[r2SCAN] Mn2NbO6 (P42/mnm, tetragonal): largest atomic moment = 2.74 μB, magnetisation = 0.00 T, size of the spin polarisation at Fermi level = 0.0 %, lead of parallel spins over the best other order = -17 meV per magnetic atom
[PBE] YCuS2 (P21/c, monoclinic): theoretical band gap = 1.21 eV